crystal, space group, system, method, result
HfZrSbP, P-6m2, lattice fixed to that of HfZrAsP, PET-MAD-S 1.6 (machine-learned potential), shear modulus (Hill average) 87.98 GPa; Young's modulus (Hill average) 223.8 GPa; elastic constant C11 231.2 GPa; elastic constant C12 104.3 GPa; elastic constant C13 140.6 GPa; elastic constant C33 247.9 GPa
In2MnZr2S6, C2/m, -, MACE-MPA-0 (machine-learned potential), shear modulus (Hill average) 20.70 GPa; Young's modulus (Hill average) 49.69 GPa; Poisson's ratio (Hill average) 0.200; longitudinal speed of sound in a polycrystal 3.671 km/s; transverse speed of sound in a polycrystal 2.248 km/s; elastic Debye temperature 255.1 K